Calculated properties

At the RPBE + harmonic transition-state theory on rescaled rev-vdW-DF2 geometries and vibrations level, migration of atomic nitrogen into the Rh(211) stepped surface (N_ads → N_sub for the weakest-bound of 4 adatoms per cell (5.6 atoms nm⁻²), minimum-energy sites, subsurface site taken within the first 2.15 Å, coadsorbates staying on the surface) (remark: not checked against measurements; metastable, as a structure with two adatoms bonded lies lower) shows a lg(k/s⁻¹) at 200 °C of 2.4, a lg(k/s⁻¹) at 300 °C of 4.2 and a lg(k/s⁻¹) at 400 °C of 5.4.
At the r²SCAN level, an O atom (bonded to 3 Ga and 1 Zn; 2.94 Å from the defect) at interstitial H (charge +1; as a hydroxyl; nearest metals Ga at 2.4 Å, Zn at 2.5 Å, Zn at 2.5 Å, Ga at 2.6 Å and Ga at 2.8 Å) in amorphous Ga-Zn oxide (Ga:Zn = 5:1) (remark: not checked against measurements; a learned potential made the glass; without the cell's charged background, about 0.2 eV higher per unit of positive charge; with the core hole its sign may differ) shows an O 1s binding energy shift without final-state effects, relative to the O average in the defect-free film of 0.25 eV and an initial-state ΔBE(O 1s) vs. the same atom without the defect of 0.20 eV.
According to HSE, a W_i center in GaN (charge +2, spin 1, about Cs symmetry, nucleus: N with 4 Ga at 1.99 to 2.00 Å and 1 W at 2.54 Å, 2.54 Å from the atom with the most spin) has a local p-channel spin population (PAW-sphere projection) of 0.033 electrons.
According to rev-vdW-DF2 on r2SCAN+rVV10 geometries, one CO molecule on free-standing monolayer h-BN with a 16-atom hole (four rings, fused as in pyrene) whose 10 rim atoms each carry one H (the relaxed defect's two sides differ, and one is called the upper) (remark: r2SCAN+rVV10 missed its lab check on the few such cases measured; partly strain, at r2SCAN+rVV10's lattice constant; only a gas that has settled in a well meets a barrier) has a permeation TS energy (gas-phase reference) of -0.134 eV.
At the PBE0-D3(BJ)/SMD//B3LYP-D4 with no outer waters level, the formation of trigonal bipyramidal [Ti(NH3)(OH)4] (singlet) from distorted octahedral [Ti(NH3)(OH)4(H2O)] (singlet) in water (balanced with H2O(l)) (remark: not checked against measurements) shows a standard ΔG at 25 °C of -14.9 kJ/mol.
According to r2SCAN+rVV10//rev-vdW-DF2, cyclo[CCH2CHCHCHCH2CH2CH]* → cyclo[CCHCH2CH2CHCHCHCH]* + H* on Al/Cu-terminated θ-CuAl2(101) (remark: the same calculation in rev-vdW-DF2 missed its lab check) has an energy barrier for the surface reaction from the adsorbed initial state of 1.23 eV.
At the r²SCAN level, the Al_Ti-N_O complex in anatase (TiO2) (C1 geometry, q = +4) (remark: the structure may be metastable in r2SCAN) shows a ⟨d(N–O)⟩ over 2 O neighbors of the defect N of 1.264 Å, a ⟨d(Al–O)⟩ over 2 O neighbors of the defect Al of 1.758 Å and a total magnetic moment (spin contribution) of 0 μ_B.
According to r²SCAN, an O atom (bonded to 3 Hf at 2.02 to 2.17 Å; 3.8 Å into the amorphous HfO2 from the electrode's outer plane) in a stack of TiN(111)/a-HfO2/TiN(111) MIM structure with 5.2 added oxygen atoms per nm² (remark: one small model of the interface; the stack has a lower, rebuilt form) has a ground-state net Bader charge on the oxygen atom of -1.35 e and a core-hole-induced increase in on-site electron occupation for bands within about 1 eV of EF of 0.00.
At the GGA-PBEsol level, the Ru monomer on Ta(110) with a quarter of the first-layer atoms replaced by Ge (remark: not checked against measurements; probably depends on the cell's size; the clean slab's structure differs between functionals; the added element's arrangement is assumed) shows a minimum activation energy for surface diffusion by hopping of 1.225 eV.
At the optB86b-vdW on r2SCAN geometries level, vacancy-mediated Si diffusion in HfC (Fm-3m) (C-site substitutional–vacancy pair, vacancy also on the C site) (remark: not checked against measurements; activation energies built on it missed their lab check) shows an Em (3D) of 3.09 eV and an E_saddle,max (solute hops) − E_min (solute–vacancy pair) of 2.98 eV.
According to PBEsol ΔSCF on r2SCAN geometries, Ta on Hf's site next to Y on Hf's site in HfZrO4 (Pc) (polar orthorhombic phase, Hf and Zr in alternate (001) planes, charge 0, atom: Ta with 7 O at 1.89 to 2.22 Å, part of the defect) (remark: such values missed their lab check, which had only other elements; the frozen core may make Ta's shifts 10 to 20% too large) has a Ta 4f XPS chemical shift vs. Ta on the Hf site (q = +1) of -0.20 eV.
At the r2SCAN+rVV10 level, Re/1H-WS2 free-standing monolayer with two adjacent top-face S monovacancies (one Re atom) (remark: not checked against measurements; from below, a trap on the path costs more to leave; assumes that the spin changes freely) shows an activation energy for passing through the sheet from above, starting from the landing site of 3.68 eV and a bottom-to-top penetration barrier (Eb) from the as-landed adsorbed state of 2.37 eV.